Crystal, Space group, Case, Theory, Remark, Result
trigonal CoAu2CuSn4, #156, -, PET-OMat-S (machine-learned potential), without LO-TO splitting, highest-frequency Γ mode without LO–TO splitting 230 cm^-1
trigonal InSiS3, #162, -, HLE17, -, theoretical energy band gap 1.99 eV
tetragonal In4Sb3Se, #121, "neutral antisite In on the Sb sublattice (site 1 of 2), 32-atom cell, from the pure elements", SevenNet-0 (machine-learned potential), -, formation enthalpy 0.74 eV
cubic La4Sn3, #220, "neutral La-site vacancy, 28-atom cell", DFT (PBEsol), -, DOS near E_F (about ±0.4 eV) 0.809 states/eV per atom
rhombohedral PdAu2(10-11) surface, #166, 13.5 Å film, EAM (force field), -, surface formation energy 1.32 J/m2
monoclinic LaPdBi2, #12, -, DFT (PBEsol), -, DOS near E_F (about ±0.4 eV) 0.570 states/eV per atom
trigonal Mg6Ir2Ag(11-20) surface, #164, 4.5 Å film, HISS, doubtful: it includes the strain energy of another functional's geometry, surface formation energy 0.88 J/m2
tetragonal PdCuZnAl, #99, "substitutional In on the Zn site, 1 in 8", MACE-MPA-0 (machine-learned potential), -, ΔE_sub 0.44 eV
tetragonal Rh8Pd, #139, "neutral antisite Pd on the Rh sublattice (next to 2 Pd and 10 Rh), 27-atom cell", HISS, -, DOS near E_F (about ±0.4 eV) 0.907 states/eV per atom
rhombohedral hafnium diselenide (HfSe2), #166, "nanosheet, 1 layer", HSE12, -, electron affinity 4.74 eV
tetragonal CdSn3Se4, #123, -, PET-MAD-S 1.6 (machine-learned potential), -, lowest zone-centre optic mode frequency (negative when imaginary) -30.25 cm^-1
monoclinic MgAgF4(001) surface, #14, 8.1 Å film, r2SCAN meta-GGA, -, DOS near E_F (about ±0.2 eV) 0.728 states/eV per atom
Y2ScZr3N6, C2/m, "(010) surface, 4.9 Å film", DFT-LDA, doubtful: it includes the strain energy of another functional's geometry, surface formation energy 2.93 J/m2
monoclinic KH3O2, #14, -, DFT-LDA, -, theoretical largest E_g near the Fermi energy 4.161 eV; theoretical energy gap between occupied and unoccupied states 4.161 eV
rhombohedral BaPd2Au(10-10) surface, #166, 8.0 Å film, r2SCAN meta-GGA, -, surface formation energy 1.08 J/m2
monoclinic monocalcium aluminate (CaAl2O4), #11, "substitutional Ti on the Al site (site 2 of 2), 1 in 16", r2SCAN meta-GGA, -, net spin magnetisation per cell 1 Bohr magnetons; maximum local spin moment 0.688 Bohr magnetons
orthorhombic SrNi2Zn3, #63, -, DFT (PBEsol), -, theoretical energy band gap 0.00 eV
orthorhombic Ag3In(100) surface, #59, 4.7 Å film, r2SCAN meta-GGA, -, DOS near E_F (about ±0.2 eV) 0.425 states/eV per atom
rhombohedral Zr2S3(11-20) surface, #148, 9.2 Å film, HSE06 hybrid DFT, -, theoretical energy band gap 0.00 eV
monoclinic CsNbP2O8, #12, "substitutional F on the O site (site 1 of 3), 1 in 24", SOGGA, -, net spin magnetisation per cell 1.001 Bohr magnetons; maximum local spin moment 0.287 Bohr magnetons
monoclinic Cu2In2TeS3, #5, -, PET-OMat-S (machine-learned potential), -, average volume per atom 23.8 Å³/atom
tetragonal CoNi3Cu2(110) surface, #99, 3.5 Å film, r2SCAN+rVV10, -, magnetic moment 0.73 μB per atom
orthorhombic IrWO5, #38, "substitutional Cl on the O site (next to 2 Ir and 1 W), 1 in 20", optB86b-vdW, -, DOS near E_F (about ±0.4 eV) 0.370 states/eV per atom
hexagonal BaIrGa2, #194, "neutral H interstitial, 32-atom cell", r2SCAN+SOC, -, DOS near E_F (about ±0.4 eV) 0.583 states/eV per atom